Calculations on Zn3BeSe4 in P-43m (temperature: 100) with Boltzmann equation in r2SCAN yield a mean lattice thermal conductivity at 100 K by the Boltzmann equation in r2SCAN of 61.48 W/(m K), a lattice thermal conductivity in its worst direction at 100 K by the Boltzmann equation in r2SCAN of 61.48 W/(m K), a ratio of the best direction's lattice thermal conductivity to the worst's at 100 K by the Boltzmann equation in r2SCAN of 1.00, a mean width of the phonons, as a share of their frequency, at 100 K by the Boltzmann equation in r2SCAN of 0.13 % and a share of the lattice thermal conductivity that is tunnelling between modes at 100 K by the Boltzmann equation in r2SCAN of 0.41 %.